{"compound": "octafluorocyclobutane adsorbed on fluorinated rutile TiO2(110), with 5.2 terminal F and 5.2 bridging F per nm²", "system": "coverage 0.87 per nm², intact", "method": "r²SCAN+rVV10", "remark": "the surface is metastable, as it has a lower form", "shortest nonbonded distance from adsorbate F to surface Ti [Å]": 3.65}